First-principles data

## ordered In0.5Ga0.5Se (space group No. 156), 2D form, 2L
PBE+D3(BJ) results
cleavage energy E_cl: 0.32 J/m2

## AsBrPt (space group No. 156), 2D form, 4L
PBE+D3(BJ) results
cleavage energy E_cl: 0.51 J/m2

## BrCoS (space group No. 59), 2D form, 1 monolayer
rVV10 results
cleavage energy E_cl: 0.37 J/m2

## ClNZr (space group No. 166), 2D form, 1 monolayer
PBE+D3(BJ) results
cleavage energy E_cl: 0.28 J/m2

## SeTeW (space group No. 160), 2D form, 2L
PBE+D3(BJ) results
cleavage energy E_cl: 0.66 J/m2

## AsI6Sb (space group No. 146), 2D form, 2L
SevenNet-0+D3(BJ) (machine-learned potential) results
cleavage energy E_cl: 0.21 J/m2

## ZrPtS2Se2 (space group Pm), sheet, 2 layers
PET-OMAD-S+D3(BJ) (machine-learned potential) results
cleavage energy E_cl: 0.79 J/m2

## Al2H8Mg (space group No. 164), 2D form, 2L
PBEsol+D3(BJ) results
cleavage energy E_cl: 0.51 J/m2

## PtSeTe (space group No. 156), 2D form, 3L
PBE+D3(BJ) results
cleavage energy E_cl: 0.93 J/m2

## ordered WS1.5Te0.5 (space group No. 26), 2D form, 2L
r²SCAN+rVV10 results
cleavage energy E_cl: 0.42 J/m2

## 1T-HfSe2 (space group No. 164), 2D form, 1 monolayer
LDA results
cleavage energy E_cl: 0.23 J/m2

## 2H-NbS2, 2D form, 4L
rev-vdW-DF2 results
cleavage energy E_cl: 0.51 J/m2